Compound & Case & Functional & Remark & Zn 1s binding energy shift in the initial-state approximation, relative to the Zn mean in the pristine film [eV] & Initial-state Zn 1s core-level binding energy shift relative to the same atom in the defect-free structure [eV] \\
\hline
amorphous ternary oxide containing indium and zinc in a mole ratio of 1 to 5 & Zn atom (bonded to 5 O; to 4 O without the defect; 2.17 Å from the defect) at interstitial H (charge -1; as a hydroxyl; nearest metals Zn at 2.2 Å, Zn at 2.3 Å, Zn at 2.4 Å, Zn at 2.4 Å and Zn at 2.5 Å) & r2SCAN & not checked against measurements; a learned potential made the glass; metals trap two of the electrons, and in HSE06 such forms are almost never as stable as charge +1; includes a lasting rearrangement of the glass; without the cell's charged background, about 0.2 eV higher per unit of positive charge; with the core hole its sign may differ & -0.27 & -0.32 \\
amorphous ternary oxide containing gallium and zinc in a mole ratio of 1 to 1 & Zn atom (bonded to 5 O; 3.99 Å from the defect) at an O vacancy with one H 4.0 Å away (charge -1; as H on metal; the missing O was bonded to 2 Ga and 2 Zn; the metals nearest to the vacant site are Ga at 1.3 Å, Zn at 1.8 Å, Zn at 2.1 Å, Zn at 3.2 Å and Zn at 3.4 Å) & r2SCAN & not checked against measurements; a learned potential made the glass; metals trap two of the electrons; without the cell's charged background, about 0.2 eV higher per unit of positive charge; with the core hole its sign may differ & 0.20 & 0.06 \\
amorphous ternary oxide containing gallium and zinc in a mole ratio of 5 to 1 & Zn atom (bonded to 4 O; 3.97 Å from the defect) at an O vacancy (charge 0; the missing O was bonded to 3 Ga; nearest metals Ga at 1.5 Å, Ga at 1.6 Å, Ga at 2.1 Å, Ga at 3.6 Å and Ga at 3.7 Å) & r2SCAN & not checked against measurements; a learned potential made the glass; with the core hole its sign may differ & 0.09 & 0.28 \\
amorphous ternary oxide containing indium and zinc in a mole ratio of 1 to 1 & Zn atom (bonded to 4 O; 3.81 Å from the defect) at an O vacancy holding one H (charge +1; as H on metal; the missing O was bonded to 3 In; nearest metals In at 1.9 Å, In at 2.3 Å, In at 2.6 Å, Zn at 3.3 Å and Zn at 3.3 Å) & r2SCAN & not checked against measurements; a learned potential made the glass; includes a lasting rearrangement of the glass; without the cell's charged background, about 0.2 eV higher per unit of positive charge; with the core hole its sign may differ & 0.13 & -0.22 \\
amorphous ternary oxide containing indium and zinc in a mole ratio of 1 to 3 & Zn atom (bonded to 4 O; 3.89 Å from the defect) at an O vacancy holding one H (charge +1; as H on metal; the missing O was bonded to 1 In and 3 Zn; nearest metals Zn at 1.8 Å, In at 2.1 Å, Zn at 2.5 Å, Zn at 2.6 Å and Zn at 2.9 Å) & r2SCAN & not checked against measurements; a learned potential made the glass; without the cell's charged background, about 0.2 eV higher per unit of positive charge; with the core hole its sign may differ & -0.01 & 0.01 \\
amorphous ternary oxide containing gallium and zinc in a mole ratio of 2 to 1 & Zn atom (bonded to 4 O and 1 H; to 4 O without the defect; 2.19 Å from the defect) at an O vacancy with one H 2.3 Å away (charge -1; as H on metal; the missing O was bonded to 2 Ga and 1 Zn; the metals nearest to the vacant site are Zn at 1.2 Å, Ga at 1.7 Å, Ga at 2.5 Å, Ga at 3.0 Å and Ga at 3.1 Å) & r2SCAN & not checked against measurements; a learned potential made the glass; metals trap two of the electrons; without the cell's charged background, about 0.2 eV higher per unit of positive charge; with the core hole its sign may differ & 0.34 & 0.19 \\
amorphous indium gallium zinc oxide with an atomic ratio of In:Ga:Zn = 2:1:3 & Zn atom (bonded to 4 O; 2.73 Å from the defect) at interstitial H (charge -1; as H on metal; nearest metals Ga at 1.6 Å, In at 1.9 Å, Zn at 2.7 Å, Zn at 3.0 Å and Ga at 3.2 Å) & r2SCAN & not checked against measurements; a learned potential made the glass; usually not the lowest form at this charge; without the cell's charged background, about 0.2 eV higher per unit of positive charge; with the core hole its sign may differ & -0.61 & 0.04 \\
amorphous indium gallium zinc oxide with an atomic ratio of In:Ga:Zn = 5:1:6 & Zn atom (bonded to 4 O; 3.69 Å from the defect) at an O vacancy with one H 2.6 Å away (charge -1; as H on metal; the missing O was bonded to 2 In and 2 Zn; the metals nearest to the vacant site are In at 1.6 Å, In at 1.9 Å, Zn at 2.6 Å, Zn at 2.7 Å and Zn at 2.9 Å) & r2SCAN & not checked against measurements; a learned potential made the glass; it may ionize in a larger cell; metals trap two of the electrons, and in HSE06 such forms are almost never as stable as charge +1; without the cell's charged background, about 0.2 eV higher per unit of positive charge; with the core hole its sign may differ & -0.17 & -0.26 \\
amorphous indium gallium zinc oxide with an atomic ratio of In:Ga:Zn = 2:1:2 & Zn atom (with a share of the trapped electrons; neighbours O at 2.10, 2.13, 2.15 and 2.27 Å; nearest metal Ga at 2.61 Å; 1.92 Å from the defect) at an O vacancy (charge 0; the missing O was bonded to 2 Ga and 1 Zn; nearest metals Ga at 1.3 Å, Zn at 1.9 Å, Ga at 2.7 Å, Zn at 2.8 Å and In at 3.4 Å) & r2SCAN & not checked against measurements; a learned potential made the glass; includes a lasting rearrangement of the glass; with the core hole its sign may differ & 0.31 & 0.51 \\
amorphous indium gallium zinc oxide with an atomic ratio of In:Ga:Zn = 1:4:1 & Zn atom (bonded to 5 O; 3.68 Å from the defect) at an O vacancy holding one H (charge -1; as H on metal; the missing O was bonded to 3 Ga and 1 Zn; nearest metals Ga at 1.5 Å, Ga at 1.8 Å, Zn at 2.2 Å, Ga at 2.4 Å and Zn at 3.4 Å) & r2SCAN & not checked against measurements; a learned potential made the glass; it may ionize in a larger cell; metals trap two of the electrons, and in HSE06 such forms are almost never as stable as charge +1; without the cell's charged background, about 0.2 eV higher per unit of positive charge; with the core hole its sign may differ & -0.59 & -0.18 \\
amorphous InGaZnO₄ cooled from the melt at 270 K/ps & Zn atom (with a share of the trapped electrons; neighbours O at 1.91 and 1.93 Å; nearest metal In at 2.61 Å; 1.48 Å from the defect) at an O vacancy with one H 3.6 Å away (charge -1; as H on metal; the missing O was bonded to 2 In and 1 Ga; the metals nearest to the vacant site are Zn at 1.5 Å, In at 1.9 Å, Zn at 2.1 Å, Zn at 2.6 Å and Ga at 3.0 Å) & r2SCAN & not checked against measurements; a learned potential made the glass; metals trap two of the electrons, and in HSE06 such forms are almost never as stable as charge +1; includes a lasting rearrangement of the glass; without the cell's charged background, about 0.2 eV higher per unit of positive charge; with the core hole its sign may differ & 1.13 & 1.07 \\
amorphous indium gallium zinc oxide with an atomic ratio of In:Ga:Zn = 1:3:6 & Zn atom (bonded to 4 O; 3.08 Å from the defect) at an O vacancy holding two H (charge +2; as one H on metal and a hydroxyl; the missing O was bonded to 4 Zn; nearest metals Zn at 1.8 Å, Zn at 2.1 Å, Zn at 2.7 Å, Zn at 2.9 Å and Ga at 3.5 Å) & r2SCAN & not checked against measurements; a learned potential made the glass; without the cell's charged background, about 0.2 eV higher per unit of positive charge; with the core hole its sign may differ & 0.35 & -0.04 \\
amorphous ternary oxide containing gallium and zinc in a mole ratio of 1 to 5 & Zn atom (bonded to 4 O; 2.29 Å from the defect) at interstitial H (charge +1; as a hydroxyl; nearest metals Zn at 2.3 Å, Zn at 2.3 Å, Zn at 2.4 Å, Zn at 2.6 Å and Zn at 2.9 Å) & r2SCAN & not checked against measurements; a learned potential made the glass; without the cell's charged background, about 0.2 eV higher per unit of positive charge; with the core hole its sign may differ & -0.01 & 0.32 \\
amorphous In-Zn oxide (In:Zn = 1:2) & Zn atom (neighbours O at 1.93, 1.95 and 1.98 Å; H at 1.87 Å; nearest metal Zn at 2.91 Å; 1.87 Å from the defect) at interstitial H (charge -1; as H on metal; nearest metals Zn at 1.9 Å, In at 1.9 Å, Zn at 1.9 Å, Zn at 3.2 Å and Zn at 3.2 Å) & r2SCAN & not checked against measurements; a learned potential made the glass; usually not the lowest form at this charge; includes a lasting rearrangement of the glass; without the cell's charged background, about 0.2 eV higher per unit of positive charge; with the core hole its sign may differ & 0.41 & 0.28 \\
amorphous Ga-Zn oxide (Ga:Zn = 1:2) & Zn atom (bonded to 4 O; 3.41 Å from the defect) at an O vacancy holding two H (charge +2; as one H on metal and a hydroxyl; the missing O was bonded to 1 Ga and 3 Zn; nearest metals Ga at 1.7 Å, Zn at 2.1 Å, Zn at 2.3 Å, Zn at 2.9 Å and Ga at 3.4 Å) & r2SCAN & not checked against measurements; a learned potential made the glass; without the cell's charged background, about 0.2 eV higher per unit of positive charge; with the core hole its sign may differ & 0.44 & 0.09 \\
amorphous indium gallium zinc oxide with an atomic ratio of In:Ga:Zn = 1:2:1 & Zn atom (bonded to 4 O; 2.33 Å from the defect) at interstitial H (charge -1; as a hydroxyl; nearest metals Zn at 2.3 Å, Zn at 2.4 Å, Ga at 2.6 Å, Zn at 2.8 Å and Ga at 3.1 Å) & r2SCAN & not checked against measurements; a learned potential made the glass; metals trap two of the electrons, and in HSE06 such forms are almost never as stable as charge +1; without the cell's charged background, about 0.2 eV higher per unit of positive charge; with the core hole its sign may differ & 0.14 & 0.08 \\